DFT results

According to PBEsol, TlNi2Se2 (I4/mmm, No. 139) has a density of states within about 0.2 eV of the Fermi level of 0.924 states/eV per atom.